crystal, space group, case, method, remark, result
Hf2Ga, I4/mmm, lattice parameters set to Ti2Ga values, r2SCAN, -, N(E) within ~0.2 eV of E_F 0.551 states/eV per atom; average Fermi velocity 4.744 10⁵ m/s; directionally averaged bare plasma frequency 4.919 eV; unscreened plasma energy in the basal plane 5.653 eV; c-axis Drude plasma frequency 2.946 eV; ⟨ρλ⟩ (orientational average) 12.20 10⁻¹⁶ Ω m²
Ir6Zn3ZrAl2, Immm, "biaxially strained by +1.5% in the (100) plane, cell otherwise fixed", optB88-vdW, -, N(E) within ~0.4 eV of E_F 0.251 states/eV per atom
ordered MgSn0.5Ge0.5N2, Pc, -, r2SCAN+D3(BJ)-ATM, doubtful: it includes the strain energy of another functional's geometry, ΔE_f -0.7 eV per atom
SrCu3, R-3m, -, GAM, -, N(E) within ~0.2 eV of E_F 0.414 states/eV per atom; average Fermi velocity 7.103 10⁵ m/s
TiAg2In, Fm-3m, -, SCAN, -, ΔE_f 0.0 eV per atom
LaYTa2O8, P2, biaxially strained by -2.4% in the (001) plane, HSE06+BSE, doubtful, exciton binding energy (lowest direct state) 0.987 eV; spectral position of the lowest-energy bright exciton 5.091 eV; index of refraction n at a wavelength of 589 nm accounting for electron-hole attraction 2.187
SnCGeSi5, Pmm2, -, GFN1-xTB (tight binding), -, N(E) within ~0.2 eV of E_F 0.098 states/eV per atom
Na2CsNbO4, I-42m, biaxially strained by -3% in the (001) plane, LDA, -, theoretical energy gap 3.9 eV